Computed values

Compound & Symmetry & Case & Functional & Remark & Result \\
\hline
YMnC & P42/mmc & - & DFT-PBEsol & not the ground state & C$_{13}$ 51.39 GPa; C$_{33}$ 141.7 GPa; C$_{44}$ 57.30 GPa; maximum spin magnetic moment on a single atom 2.031 μB; Poisson's ratio (Hill) 0.241; longitudinal sound velocity v$_l$ (polycrystalline) 6.043 km/s \\
Sn$_2$PdCo & P-3m1 & - & vdW-DF & - & C$_{13}$ 66.78 GPa; C$_{33}$ 144.2 GPa; C$_{44}$ 58.63 GPa; Poisson's ratio (Hill) 0.342; longitudinal sound velocity v$_l$ (polycrystalline) 4.012 km/s; isotropic aggregate V$_S$ 1.967 km/s \\
Pt$_9$Fe$_2$Mn & P4/mmm & - & DFT-r2SCAN & not the ground state & C$_{13}$ 196.5 GPa; C$_{33}$ 326.3 GPa; C$_{44}$ 115.5 GPa; maximum spin magnetic moment on a single atom 4.175 μB; Poisson's ratio (Hill) 0.329; longitudinal sound velocity v$_l$ (polycrystalline) 4.498 km/s \\
Sc$_2$CdO$_4$ & P-42m & - & DFT-r2SCAN & - & C$_{13}$ 65.58 GPa; C$_{33}$ 89.69 GPa; C$_{44}$ 28.94 GPa; Poisson's ratio (Hill) 0.369 \\
Zn$_5$Hg$_2$S$_7$ & I-4m2 & - & DFT-PBEsol & - & C$_{13}$ 62.58 GPa; C$_{33}$ 98.67 GPa; C$_{44}$ 36.67 GPa; Poisson's ratio (Hill) 0.334; longitudinal sound velocity v$_l$ (polycrystalline) 4.487 km/s; isotropic aggregate V$_S$ 2.239 km/s \\
GaCr & P4/nmm & - & DFT-r2SCAN & - & C$_{13}$ 137.7 GPa; C$_{33}$ 200.8 GPa; C$_{44}$ 124.4 GPa; Poisson's ratio (Hill) 0.279; longitudinal sound velocity v$_l$ (polycrystalline) 6.077 km/s; isotropic aggregate V$_S$ 3.363 km/s \\
Na2CdSiS4 & I-42m & - & DFT-PBEsol & - & C$_{13}$ 29.67 GPa; C$_{33}$ 66.35 GPa; C$_{44}$ 1.79 GPa; Poisson's ratio (Hill) 0.417 \\
NaLiTa2S4 & P-3m1 & - & rVV10 & - & C$_{13}$ 39.30 GPa; C$_{33}$ 136.9 GPa; C$_{44}$ 44.42 GPa; Poisson's ratio (Hill) 0.230; longitudinal sound velocity v$_l$ (polycrystalline) 4.984 km/s; isotropic aggregate V$_S$ 2.952 km/s \\
SrBa$_2$S$_3$ & P-3m1 & - & PBEsol+D3(BJ) & - & C$_{13}$ 42.14 GPa; C$_{33}$ 83.53 GPa; C$_{44}$ 45.76 GPa; Poisson's ratio (Hill) 0.263; longitudinal sound velocity v$_l$ (polycrystalline) 4.709 km/s; isotropic aggregate V$_S$ 2.669 km/s \\
Ca$_3$SeTe$_2$ & P-3m1 & constrained to the Ca$_3$STe$_2$ lattice & DFT-r2SCAN & - & C$_{13}$ 34.97 GPa; C$_{33}$ 82.48 GPa; C$_{44}$ 40.43 GPa; Poisson's ratio (Hill) 0.241; longitudinal sound velocity v$_l$ (polycrystalline) 4.639 km/s; isotropic aggregate V$_S$ 2.708 km/s \\
Fe$_2$ZrSb & P6$_3$/mmc & - & DFT-r2SCAN & not the ground state & C$_{13}$ 57.00 GPa; C$_{33}$ 223.3 GPa; C$_{44}$ 46.78 GPa; maximum spin magnetic moment on a single atom 2.563 μB; Poisson's ratio (Hill) 0.345; longitudinal sound velocity v$_l$ (polycrystalline) 4.635 km/s \\
HgMg3S4 & R3m & - & GAM & - & C$_{13}$ 31.17 GPa; C$_{33}$ 92.59 GPa; C$_{44}$ 18.10 GPa; Poisson's ratio (Hill) 0.321; longitudinal sound velocity v$_l$ (polycrystalline) 4.794 km/s; isotropic aggregate V$_S$ 2.460 km/s \\
NbRb$_3$O$_4$ & I-42m & - & BEEF-vdW & - & C$_{13}$ 23.81 GPa; C$_{33}$ 32.53 GPa; C$_{44}$ 9.62 GPa; Poisson's ratio (Hill) 0.373; longitudinal sound velocity v$_l$ (polycrystalline) 3.317 km/s; isotropic aggregate V$_S$ 1.494 km/s \\
PbTiMg$_2$ & P4/mmm & constrained to the Mg$_2$TiHg lattice & DFT-PBEsol & - & C$_{13}$ 51.27 GPa; C$_{33}$ 149.5 GPa; C$_{44}$ 62.24 GPa; Poisson's ratio (Hill) 0.247; longitudinal sound velocity v$_l$ (polycrystalline) 4.914 km/s; isotropic aggregate V$_S$ 2.848 km/s \\
In$_2$O$_6$BrCl & R3m & - & DFT-r2SCAN & - & C$_{13}$ 12.89 GPa; C$_{33}$ 19.35 GPa; C$_{44}$ 5.01 GPa; Poisson's ratio (Hill) 0.331; longitudinal sound velocity v$_l$ (polycrystalline) 2.679 km/s; isotropic aggregate V$_S$ 1.347 km/s \\
potassium azide (KN$_3$) & R-3m & - & DFT-PBEsol & - & C$_{13}$ 16.29 GPa; C$_{33}$ 50.54 GPa; C$_{44}$ 2.94 GPa; Poisson's ratio (Hill) 0.380; longitudinal sound velocity v$_l$ (polycrystalline) 3.827 km/s; isotropic aggregate V$_S$ 1.682 km/s \\